{"compound": "bare Ge(100)-p(2×2) surface with asymmetric dimers", "system": "one impact of a neutral 50 eV Ar atom, incident along the normal, aimed at a point 0.1 Å from the middle of the widest gap between the top atoms, on a line that passes 1.88 Å from Ge 1.6 Å below the top and 0.26 Å from Ge 3.0 Å below the top, slab at 0 K, at the moment of the greatest force on the projectile", "method": "r2SCAN+rVV10 on r2SCAN geometries", "remark": "not checked against measurements; one trajectory, not a mean", "potential energy change ΔE_pot from the resting slab and far-off projectile [eV]": 33.01}
{"compound": "perovskite SrZrO3 with 1 Bi and 1 Na both substituting for Sr per 8 formula units", "system": "lowest arrangement found, stress-free, space group P1, pseudocubic axes a ≤ b ≤ c, single domain at 0 K and fixed strain", "method": "r2SCAN+rVV10 with PBEsol's Born charges and ε∞", "remark": "this method missed its lab check; functionals give different space groups; the cell is polar, so this may be a frozen ferroelectric's response; its force constants are noisier than usual", "lowest principal static dielectric constant": 36.7, "middle eigenvalue of the static dielectric tensor": 41.5, "ε_static (largest eigenvalue)": 53.1}
{"compound": "iodine-doped cubic ZnS (space group F-43m), 1.56% S-site substitution, 4.0×10²⁰ cm⁻³", "system": "periodic array of neutral dopants, at the undoped r2SCAN lattice, no spin-orbit coupling", "method": "TASK on r2SCAN geometries", "remark": "the same calculation in HSE06 missed its lab check", "Fermi level position with respect to the valence band edge (EF − Ev) [eV]": 4.402, "increase in the optical absorption threshold energy [eV]": 0.645, "electron conductivity effective mass [m_0]": 0.403, "unscreened Drude plasma energy [eV]": 1.17}
{"compound": "R-type H-WTe2 homobilayer undergoing interlayer translation from AbA BcB to AbA CaC registry", "system": "sites lettered from the bottom, anions in capitals", "method": "optB86b-vdW", "remark": "not checked against measurements; sensitive to the choice of valence shells", "interlayer E_bind [meV Å⁻²]": 24.51, "interlayer sliding barrier [meV per unit cell]": 21.11, "interlayer sliding barrier per unit area [meV Å⁻²]": 1.960, "peak interlayer shear stress τ_max [MPa]": 488}
{"compound": "zircon-type hafnium silicate", "system": "Mn-for-Hf substitution, net spin 5 μB at charge +2 and 4 μB at charge +1", "method": "r²SCAN", "remark": "the spin is unsure; one vibration describes it poorly; one charge would lose its carrier to a band; such values missed their lab check", "ħω_eff, charge state q = +2, along the +2/+1 configuration coordinate [meV]": 20, "SHR in charge state +1, from the geometry of charge state +2": 32, "ħω_eff, charge state q = +1, along the +2/+1 configuration coordinate [meV]": 31, "FWHM at 0 K of the luminescence from electron capture by a centre of charge +2 [eV]": 0.51}
{"compound": "(0001) face of wurtzite-structure ZnO after hydroxylation, carrying 5.6 OH bridges per nm²", "system": "adsorbed product of the step O-H* + InMe2(dmp) → O-InMe(dmp)* + CH4 (dmp = 3-dimethylaminopropyl), coverage 0.92 per nm²", "method": "r2SCAN on r2SCAN+rVV10 geometries", "remark": "the slab has an unscreened polarization field; the product may have lower forms", "vacuum level (VL) shift due to the adsorbate, referenced to the adsorbate-free surface [eV]": 0.69}
{"compound": "zircon (ZrSiO4)", "system": "La–vacancy defect pair (La_Zr–V_O), charge -1, atom: O with 1 Si at 1.61 Å, 1 Zr at 2.17 Å and 1 La at 2.36 Å, 2.4 Å from the defect", "method": "HSE06 ΔSCF on r2SCAN geometries", "remark": "such values missed their lab check", "O 1s core-level shift (CLS) referenced to the ideal bulk crystal [eV]": -0.67}
{"compound": "reaction Ru(cymene)(chd)* → Ru(cyclo[CH2CHCHCHCHCH])(cymene)* + H* on Ru(0001) precovered with 7.5 O per nm²", "system": "1.59 nm² cell, chd: 1,3-cyclohexadiene, cymene: p-cymene", "method": "optB88-vdW//rev-vdW-DF2", "remark": "the same calculation in rev-vdW-DF2 missed its lab check on clean surfaces' barriers; it binds differently on the clean surface", "change in transition-state energy from the clean surface, with both energies relative to the gas [eV]": 0.16}
{"compound": "adlayer of MeCp on Si-terminated HfSi(210) (axes b < c < a)", "system": "2.14 nm² cell", "method": "rev-vdW-DF2", "remark": "not checked against measurements", "ΔEf per adsorbate at 0.5 nm^-2 vs. CH4(g) and H2(g), mean [eV]": 4.83, "ΔEf per adsorbate at 0.9 nm^-2 vs. CH4(g) and H2(g), mean [eV]": 4.83, "ΔEf per adsorbate at 1.4 nm^-2 vs. CH4(g) and H2(g), mean [eV]": 4.83, "ΔEf per adsorbate at 1.9 nm^-2 vs. CH4(g) and H2(g), mean [eV]": 4.83, "ΔEf per adsorbate at 2.3 nm^-2 vs. CH4(g) and H2(g), mean [eV]": 5.01, "ΔEf per adsorbate at 2.8 nm^-2 vs. CH4(g) and H2(g), mean [eV]": 5.18}
{"compound": "reaction Ir(C2H4)2(Cp)* → Ir(C2H4)2* + (Cp)* on Ir(111) precovered with 5.6 NH per nm²", "system": "1.61 nm² cell", "method": "rev-vdW-DF2", "remark": "this method missed its lab check on clean surfaces' barriers; counts from the reactant's rearranged layer; the search may have missed a lower arrangement of the layer; a lower path, on which other bonds change too, may exist; the clean surface's value is doubtful; the saddle is mainly another motion than the bond's breaking; it binds differently on the clean surface", "change in transition-state energy from the clean surface, with both energies relative to the gas [eV]": 1.41}
{"compound": "a-In–Ga–Zn–O with cation ratio In:Ga:Zn = 1:2:1", "system": "Ga atom (bonded to 4 O and 1 H; to 4 O without the defect; 1.80 Å from the defect) at an O vacancy holding one H (charge -1; as H on metal; the missing O was bonded to 1 In and 2 Ga; nearest metals Ga at 1.9 Å, Ga at 1.9 Å, Zn at 3.0 Å, Ga at 3.1 Å and Ga at 3.2 Å)", "method": "LAK on r2SCAN geometries", "remark": "such values missed their lab check; a learned potential made the glass; it may ionize in a larger cell; metals trap two of the electrons, and in HSE06 such forms are almost never as stable as charge +1; includes a lasting rearrangement of the glass", "⁷¹Ga quadrupole coupling C_Q (eQV_zz/h) [MHz]": 13.8}
{"compound": "Re2/Co(0001)", "system": "lowest form found, unreacted with the surface", "method": "r2SCAN+rVV10", "remark": "this method missed its lab check", "cluster binding energy per atom vs. separated adatoms on the surface (positive = bound) [eV]": 0.80, "binding energy of one atom to the rest of the adsorbed cluster, relative to an isolated adatom (positive if bound) [eV]": 1.60, "formation energy per atom relative to the bulk metal [eV]": 2.84, "mean adsorption energy per atom relative to free atoms (positive = exothermic) [eV]": 5.12}